Calculated properties

OH-covered Cu2O(100) (5.6 bridging OH per nm²), a model for native Cu oxide, reaction MoCl5 → MoCl4* + Cl*, 1.43 nm² cell, gas at 10 Pa | transition-state theory on rev-vdW-DF2//r2SCAN+rVV10 (remark: this method missed its lab check on sticking probabilities; a lower path may exist; a spin crossing wasn't calculated; an electron probably moves on adsorption; includes a rearrangement of the surface; the product can fall back, so it assumes a further step that takes 1 s; the product is barely a minimum; with estimated vibrations) | log10 of the net rate per site in s⁻¹, ignoring competing reactions (150 °C): -4.9 | log10 of the net rate per site in s⁻¹, ignoring competing reactions (250 °C): -4.0 | log10 of the net rate per site in s⁻¹, ignoring competing reactions (350 °C): -3.4 | log10 of the net rate per site in s⁻¹, ignoring competing reactions (450 °C): -4.1
Al2Pd (space group Fm-3m, No. 225) | RPBE//rev-vdW-DF2 (remark: counts from a falsely ferromagnetic state of an element) | harmonic enthalpy of formation at 298 K: -0.597 eV/atom